Computed values

crystal	space group	method	K0 [GPa]
BiGa2AsO8	Cmmm	SevenNet-0 (machine-learned potential)	148
W4TiSc	F-43m	GGA-PBEsol	213
Ga4AgRu2	I4/mmm	PET-OMat-S (machine-learned potential)	125
Sc3Na2RbSe6	Cm	PET-OMat-S (machine-learned potential)	40